First-principles data

* PbTiO₃ perovskite, fully optimized at 0 GPa, space group P4mm, pseudocubic axes chosen so that a ≤ b ≤ c: PBEsol on r²SCAN+rVV10 geometries (remark: not checked against measurements; functionals give different forms of the perovskite cell) mean Born effective charge of O along a -3.26 e, mean Born effective charge of O along b -3.26 e, mean Born effective charge of O along c -2.86 e